Calculated properties

cristobalite-like GeSe2 [I-42d], (112) surface, ending in 0.5 Se (out of 2 Se) over Ge, from the bulk band edges by r²SCAN+rVV10 → IP 5.7 eV
Sc3WO7 [C2221], (110) surface, ending in half a plane of O over 2 O, O, Sc2W2, O, 2 O, 2 O and 2 O, from the bulk band edges by r²SCAN+U → IP 6.0 eV